Q: What does DFT-PBEsol give for neutral Pt_{Y} in YPt2Zn (P4/mmm, no. 123) (32-site supercell, all Δμ = 0 relative to the elemental phases)?
A: The E_form is 2.41 eV.

Q: What does r²SCAN-L give for neutral Al_{Y} in MgYScAl (F-43m, no. 216) (32-site supercell, all Δμ = 0 relative to the elemental phases) (remark: doubtful: it includes the strain energy of another functional's geometry)?
A: The E_form is 1.08 eV.

Q: What does DFT-PBEsol give for neutral Au_{i} in ZrAu3 (Pmmn, no. 59) (32-atom supercell, Zr-rich conditions)?
A: The E_form is 4.95 eV.

Task: estimate the MACE-MPA-0 (machine-learned potential) result for a neutral H interstitial in ScZr4 (C2/m) (30-atom cell, Sc-rich).
Answer: E_form -0.74 eV

Task: estimate the DFT-HSE06 result for neutral V_{In} in ordered In0.25Al0.75P (P-4m2, no. 115) (64-site supercell, all Δμ = 0 relative to the elemental phases) (remark: doubtful: it includes the strain energy of another functional's geometry).
Answer: E_form 4.85 eV

Task: estimate the DFT (LDA) result for neutral V_{Sc} in Y4Sc2O9 (C2/m, no. 12) (30-site supercell, all Δμ = 0 relative to the elemental phases) (remark: doubtful: it includes the strain energy of another functional's geometry).
Answer: E_form 11.09 eV

Task: estimate the r²SCAN+rVV10 result for neutral Ge_{Ni} (next to 2 Ge, 4 Ni and 4 Si) in Ni3GeSi2 (P2_1/m, no. 11) (24-site supercell, all Δμ = 0 relative to the elemental phases).
Answer: E_form 3.70 eV

Task: estimate the DFT (LDA) result for a neutral Si vacancy in Ag2CdSiSeTe3 (Cm) (32-atom cell, from the pure elements) (remark: doubtful: it includes the strain energy of another functional's geometry).
Answer: E_form 2.60 eV

Q: What does PET-OMAD-S (machine-learned potential) give for neutral V_{Mo} (next to 2 Mo, 2 Nb and 4 W) in NbW2Mo5 (I4/mmm, no. 139) (32-site supercell, all Δμ = 0 relative to the elemental phases)?
A: The E_form is 3.27 eV.

Task: estimate the DFT-r2SCAN result for neutral V_{La} in LaFeCoB2 (I-4m2, no. 119) (25-site supercell, all Δμ = 0 relative to the elemental phases).
Answer: E_form 3.81 eV

Task: estimate the DFT-r2SCAN result for neutral Se_{S} (next to 1 Cd and 3 Mg) in ordered Mg0.2Cd0.8S0.6Se0.4 (P1, no. 1) (30-site supercell, all Δμ = 0 relative to the elemental phases).
Answer: E_form 0.24 eV

Q: What does DFT-PBEsol give for a neutral Sc vacancy (site 2 of 2) in Sc2InN3 (C2/c) (36-atom cell, from the pure elements)?
A: The E_form is 9.29 eV.